Within transition-state theory on ωB97M-V//r²SCAN+rVV10, the reaction O-H* + Ru(chd)(CO)3 → O-Ru(CO)3(chd·H)* (Ru(chd)(CO)3 = tricarbonyl(1,3-cyclohexadiene)ruthenium) at a full inhibitor layer of (dimethylamino)trimethylsilane (bound by SiMe3(NMe2) + H* → SiC3H9* + C2H7N; 2.8 per nm²) on amorphous SiO2 with 4.1 OH per nm² (1.45 nm² cell, gas at 10 Pa) (remark: not checked against measurements; from a constrained structure, not a true saddle; one patch of a glass that a learned potential made; the slab has a lower form; with estimated vibrations) is found to have a log10 of the surface reaction rate constant relative to the adsorbed state, k in s⁻¹, T = 250 °C of -32.5.